Compound & Space group & Case & Functional & Remark & Result \\
\hline
β-Si3N4(0001) with NH2 and NH coverages of 6.0 and 6.0 nm⁻² & - & band of the N-H stretch of NH bonded to two Si (the lower in wavenumber of 2 such; one mode per cell) at the reacting site after the step N-H* + Hf(OMe)4 → N-Hf(OMe)3* + MeOH, 1.5 nm² cell & r2SCAN+rVV10 & such values missed their lab check in r2SCAN+rVV10; the product may have lower forms & harmonic wavenumber 3468 cm-1; anharmonic wavenumber (Morse estimate) 3303 cm-1; harmonic wavenumber with D in place of H 2535 cm-1 \\
amorphous SiO2 surface model (OH coverage = 4.1 nm⁻²) & - & band of the O-H stretch of OH bonded to Si (2 modes per cell) at the reacting site before the step O-H* + SiMe3(NMe2) → O-SiMe2(NMe2)* + CH4, 1.5 nm² cell & r2SCAN+rVV10 & such values missed their lab check in r2SCAN+rVV10; one small patch, and a learned potential made the glass & harmonic wavenumber (intensity-weighted mean) 3843 cm-1; anharmonic wavenumber (Morse estimate) 3657 cm-1; harmonic wavenumber with D in place of H 2799 cm-1 \\
hydroxylated monoclinic HfO2(-111) slab carrying 2.3 bridging and 2.3 terminal OH groups per square nanometer & - & band of the O-H stretch of hydrogen-bonded OH bonded to two Hf and Mo (one mode per cell) at the reacting site after the step Mo(CO)6 → Mo(CO)5* + CO, 1.3 nm² cell & PBEsol & such values missed their lab check in r2SCAN+rVV10; the product may have lower forms & harmonic wavenumber 2151 cm-1 \\
gaseous GaClI⁺ & - & singlet, cation of: chloroiodogallium & ωB97X-D3(BJ) & - & harmonic wavenumber (mode 1 of 4 in ascending order) 94 cm-1; harmonic wavenumber (mode 2 of 4 in ascending order) 94 cm-1; harmonic wavenumber (mode 3 of 4 in ascending order) 271 cm-1; harmonic wavenumber (mode 4 of 4 in ascending order) 556 cm-1 \\
beta-Ga2O3 & #12 & phosphorus-on-gallium substitution, charge +2, at a 4-fold site of Ga, Cs symmetry, local vibrational mode: the 3rd highest of 4 & r2SCAN & its lab check passed, but had no case like this & harmonic wavenumber 960 cm-1; harmonic wavenumber (¹⁸O in place of ¹⁶O at an O 1.55 Å from the defect's P) 947 cm-1 \\
ordered Hf0.5Zr0.5O2 & #7 & complex formed by a carbon-on-oxygen substitution and a nitrogen-on-oxygen substitution, polar orthorhombic phase, Hf and Zr in alternate (001) planes, charge +1, at a 4-fold site of O, C1 symmetry, local vibrational mode: the only one, mainly a stretch of N-C & HSE06 at r2SCAN's lattice & its lab check passed, but had no case like this & harmonic wavenumber 1443 cm-1 \\
otherwise H-covered Si(110) & - & band of the bend of SiH bonded to two Cl and Ge (the higher in wavenumber of 2 such; one mode per cell) at the reacting site after the step SiH2Cl2(g) → SiHCl2* + H* (at two bonded surface atoms (bare Ge and bare Ge)), 1.3 nm² cell & PBEsol & the product may have lower forms & harmonic wavenumber 733 cm-1 \\
AlN(10-10), with one NH2 on each top Al and one H on each top N & - & band of the C-H stretch of CH3 bonded to N (the highest in wavenumber of 3 such; 3 modes per cell) at the reacting site after the step N-H* + Hf(NMe2)4 → N-Hf(NMe2)3* + HNMe2, 0.9 nm² cell & rev-vdW-DF2 & the product may have lower forms & harmonic wavenumber (intensity-weighted mean) 3011 cm-1 \\
alpha-Al2O3 & R-3c & C on Al's site next to Y on Al's site, charge +1, C1 symmetry, local vibrational mode: the 3rd highest of 3, mostly of atoms other than the defect's C & HSE06 at r2SCAN's lattice & its lab check passed, but had no case like this & harmonic wavenumber 1089 cm-1 \\
gaseous GaFCl2⁻ & - & doublet, anion of: dichlorofluorogallium & ωB97X-D3(BJ) & - & harmonic wavenumber (mode 1 of 6 in ascending order) 106 cm-1; harmonic wavenumber (mode 2 of 6 in ascending order) 151 cm-1; harmonic wavenumber (mode 3 of 6 in ascending order) 172 cm-1; harmonic wavenumber (mode 4 of 6 in ascending order) 323 cm-1; harmonic wavenumber (mode 5 of 6 in ascending order) 332 cm-1; harmonic wavenumber (mode 6 of 6 in ascending order) 572 cm-1 \\
H-passivated Si0.5Ge0.5(100)-2×1 surface with one H atom per dimer atom & - & band of the Si-H stretch of SiH bonded to three Ge (mixed with the Si-H stretch of SiH bonded to two Ge and Si; one mode per cell) at the reacting site before the step Si-H* + Hf(NMe2)4 → Si-Hf(NMe2)3* + HNMe2, 1.2 nm² cell & r2SCAN+rVV10 & one random arrangement of the alloy & harmonic wavenumber 2159 cm-1; anharmonic wavenumber (Morse estimate) 2078 cm-1; harmonic wavenumber with D in place of H 1553 cm-1 \\
Ge(100)-2×1 saturated with one OH and one H per dimer (OH groups aligned on one side of the row) & - & gain peak (mostly the O-H stretch of hydrogen-bonded OH bonded to Ge) in the infrared difference spectrum (after less before, reacting groups only, field normal to the surface, 20 cm-1 line width) of the step O-H* + Hf(NEtMe)4 → O-Hf(NEtMe)3* + HNEtMe, 1.3 nm² cell & r2SCAN+rVV10 & the product may have lower forms & harmonic wavenumber 3241 cm-1 \\
wurtzite GaN & #186 & complex formed by a boron-on-gallium substitution and a gallium-site vacancy, charge -3, C1 symmetry, local vibrational mode: the highest of 6 found about its light atoms, mainly a stretch of N-B & PBEsol at r2SCAN's lattice & the defect has a further local mode, which wasn't calculated; further local modes may be missing & harmonic wavenumber 930 cm-1 \\
4H-SiC & P63mc & C on Si's site next to N on C's site, 4H polytype, charge +1, Cs symmetry, local vibrational mode: the 3rd highest of 3, mostly of atoms other than the defect's C and N, in a phonon gap & r2SCAN & its lab check passed, but had no case like this & harmonic wavenumber 646 cm-1 \\
gaseous Y(OH)⁺ & - & doublet, cation of: hydroxoyttrium & ωB97X-D3(BJ) & - & harmonic wavenumber (mode 1 of 4 in ascending order) 465 cm-1; harmonic wavenumber (mode 2 of 4 in ascending order) 475 cm-1; harmonic wavenumber (mode 3 of 4 in ascending order) 767 cm-1; harmonic wavenumber (mode 4 of 4 in ascending order) 3908 cm-1 \\
CuAu-I ordered InGaAs2 & P-4m2 & Si on Ga's site next to interstitial H, In and Ga in alternate (001) planes (the real alloy is mostly random), charge 0, Cs symmetry, local vibrational mode: the 2nd highest of 5, a bend or wag of H across its bond to Si & RPBE at r2SCAN's lattice & - & harmonic wavenumber (64-site cell, one k-point) 864 cm-1 \\
H-covered In0.5Ga0.5P(001)-2×2 & - & band of the antisymmetric P-H stretch of PH2 bonded to P (one mode per cell) at the reacting site after the step PH3(g) + H* → PH2* + H2(g) (at a surface P atom; with one H on each dimer), 1.3 nm² cell & r2SCAN+rVV10 & the product may have lower forms & harmonic wavenumber 2377 cm-1; anharmonic wavenumber (Morse estimate) 2286 cm-1; harmonic wavenumber with D in place of H 1710 cm-1 \\
zinc-blende GaAs & F-43m & Si on Ga's site next to interstitial H, charge 0, C3v symmetry, local vibrational mode: the highest of 3, mainly a stretch of Si-H & RPBE at r2SCAN's lattice & - & harmonic wavenumber (64-site cell, one k-point) 1850 cm-1 \\
InGaZnO4 & #10 & complex formed by a zinc-site vacancy and hydrogen at an interstitial site, Ga and Zn ordered in rows, charge -1, Cs symmetry, local vibrational mode: the 2nd highest of 3, a bend or wag of H across its bond to O & RPBE at r2SCAN's lattice & - & harmonic wavenumber 781 cm-1 \\
hydroxylated h-La2O3(0001) (10.0 OH nm⁻²) & - & band of the bend of OH bonded to two La (mixed with the bend of OH bonded to three La; the lower in wavenumber of 2 such; one mode per cell), 1.2 nm² cell & PBEsol & such values missed their lab check in r2SCAN+rVV10; one of several forms of this termination & harmonic wavenumber 477 cm-1 \\
gaseous ZrCl2I⁺ & - & singlet, cation of: dichloroiodozirconium & ωB97X-D3(BJ) & - & harmonic wavenumber (mode 1 of 6 in ascending order) 75 cm-1; harmonic wavenumber (mode 2 of 6 in ascending order) 87 cm-1; harmonic wavenumber (mode 3 of 6 in ascending order) 105 cm-1; harmonic wavenumber (mode 4 of 6 in ascending order) 298 cm-1; harmonic wavenumber (mode 5 of 6 in ascending order) 467 cm-1; harmonic wavenumber (mode 6 of 6 in ascending order) 488 cm-1 \\
clean AlAs(110) & - & band of the bend of AsH bonded to three Al (the higher in wavenumber of 2 such; one mode per cell) at the reacting site after the step AsH2C(CH3)3(g) → AsHC(CH3)3* + H* (at two bonded surface atoms (bare Al and bare As)), 1.4 nm² cell & PBEsol & the product may have lower forms & harmonic wavenumber 552 cm-1 \\
gaseous GeClBr2⁻ & - & singlet, anion of: dibromochlorogermyl radical & ωB97X-D3(BJ) & - & harmonic wavenumber (mode 1 of 6 in ascending order) 82 cm-1; harmonic wavenumber (mode 2 of 6 in ascending order) 103 cm-1; harmonic wavenumber (mode 3 of 6 in ascending order) 129 cm-1; harmonic wavenumber (mode 4 of 6 in ascending order) 232 cm-1; harmonic wavenumber (mode 5 of 6 in ascending order) 247 cm-1; harmonic wavenumber (mode 6 of 6 in ascending order) 328 cm-1 \\